H-passivated Si(100)-2×1 surface made up of H–Si–Si–H dimers, band of the antisymmetric C-H stretch of CH3 bonded to N (mixed with the antisymmetric C-H stretch of CH3 bonded to C; the higher in wavenumber of 2 such; 2 modes per cell) at the reacting site after the step Si-H* + Mo(NtBu)2(NMe2)2 → Si-Mo(NtBu)2(NMe2)* + HNMe2, 1.2 nm² supercell by GGA-PBEsol (remark: not checked against measurements; the product may have lower forms) → infrared intensity (per cell, field normal to the surface) 1.2 km/mol
N replacing O near the interface between an Al2O3 overlayer and GaN(0001), 1.1 Å inside the amorphous Al2O3 from interface 1, where it meets the Ga face (0001) of GaN, site with bonds to 2 Al and 1 Ga by HISS (remark: one site in one model; includes a wider rearrangement of the stack; its depth differs with its charge; the same calculation in HSE06 missed its lab check) → effective correlation energy U (charge +1) -1.62 eV, effective correlation energy U (charge 0) 2.35 eV